Q: What does HSE12+SOC give for the (100) LaO2 surface (Immm) (slab thickness = 11.1 Å)?
A: The ionization energy is 4.68 eV.

Q: What does PET-OMat-S (machine-learned potential) give for a neutral Cu monovacancy (site 2 of 7) in Cu14ZnGe (Amm2) (relative to the pure elements, supercell of 48 atoms)?
A: The formation energy E_f is 1.13 eV.

Q: What does vdW-DF2 give for Y2TeS (P63/mmc)?
A: The N(E) within ~0.2 eV of EF is 0.307 states/eV per atom.

Q: What does LDA give for Bi substituting for Se in wurtzite MgSe (P63mc) (1 in 36)?
A: The total magnetization of the cell is 1.004 μ_B and the largest on-site spin moment is 0.422 μ_B.

Task: estimate the PBEsol+DMFT result for RhPS (P213).
Answer: maximum PM-phase persistent d-shell moment 0.015 μ_B and maximum instantaneous local moment of a d shell 1.174 μ_B

Task: estimate the r2SCAN result for the (10-11) hexagonal ZrO surface (P-62m) (slab thickness = 7.8 Å).
Answer: work function 3.16 eV

Task: estimate the r2SCAN+D3(BJ)-ATM result for a neutral Ta-on-W antisite in Ta2V3W (R-3m) (24-atom cell, from the pure elements).
Answer: formation energy E_f 0.70 eV

Q: What does HSE06 give for a neutral In monovacancy in Ti6InBi (Pm-3) (periodic cell with 32 atoms)?
A: The N(E) within ~0.4 eV of EF is 1.126 states/eV per atom.

Q: What does OFR2 give for neutral antisite Mg on the Sb sublattice in Mg7Sb (P-6m2) (periodic cell with 48 atoms) (remark: doubtful)?
A: The N(E) within ~0.4 eV of EF is 0.426 states/eV per atom.

Task: estimate the r2SCAN+SOC result for the (110) surface of Pd8Zn2Sb (C2/m) (3.9 Å film) (remark: doubtful).
Answer: N(E) within ~0.2 eV of EF 0.483 states/eV per atom

Task: estimate the HSE06 result for Zn replacing Ga (site 3 of 3) in YCu6Ga6 (C2/m) (on 1 of 12 sublattice sites).
Answer: N(E) within ~0.4 eV of EF 0.210 states/eV per atom

Q: What does HSE12s give for the (110) zircon-type NdCrO4 surface (slab thickness = 5.1 Å)?
A: The largest on-site spin moment is 2.851 μ_B.

Q: What does PBEsol give for KTlS (P21/m)?
A: The polycrystalline shear wave velocity is 1.393 km s⁻¹ and the elastic-constant Debye temperature TD is 147.8 K.

Task: estimate the rMGGAC result for the (010) VAu surface (P21/m) (slab thickness = 8.2 Å).
Answer: calculated band gap 0.00 eV

Q: What does r2SCAN-L give for Au substituting for V in B2 VRu (Pm-3m) (1 in 16)?
A: The N(E) within ~0.4 eV of EF is 1.269 states/eV per atom.

Q: What does SevenNet-l3i5 (machine-learned potential) give for a neutral Nb monovacancy in TiNbCo4 (C2/m) (relative to the pure elements, supercell of 36 atoms)?
A: The formation energy E_f is 2.20 eV.

Task: estimate the PET-OMAD-S (machine-learned potential) result for Mg2PtPd3 (Cmmm).
Answer: heat of formation -0.57 eV per atom

Q: What does rVV10 give for a sheet of SbBO3 (P-1) (1 layer)?
A: The average distance from each atom to its closest neighbor is 1.511 Å, the separation of the outermost nuclei along the surface normal is 3.841 Å, the lattice parameter along the a axis is 4.603 Å and the cell parameter along the b axis is 4.825 Å.

Task: estimate the r2SCAN+D3(BJ)-ATM+SOC result for the (111) Ca2Rh surface (Fm-3m) (slab thickness = 15.7 Å).
Answer: N(E) within ~0.2 eV of EF 0.815 states/eV per atom

Q: What does PBEsol give for Se replacing O (next to 3 Nb) in R-Nb2O5 (on 1 of 30 sublattice sites)?
A: The substitutional energy is 4.89 eV.

Q: What does PBEsol give for the (10-10) TaMo2N3 surface (P-31m) (slab thickness = 8.6 Å)?
A: The surface energy is 2.80 J m⁻².

Q: What does PET-MAD-S 1.6 (machine-learned potential) give for BaPt2As (Fddd)?
A: The volume is 28.0 A^3/atom.

Q: What does PBEsol give for the (11-20) Mn2FeCo surface (R3m) (slab thickness = 7.3 Å) (remark: doubtful: the cells may be in different spin or electronic states, so their differences needn't come from the stated change)?
A: The magnetization M is 1.03 μ_B/atom.

Q: What does r2SCAN+D3(BJ) give for the (0001) Sr3IrN3 surface (P63/m) (slab thickness = 5.2 Å)?
A: The surface energy is 0.85 J m⁻².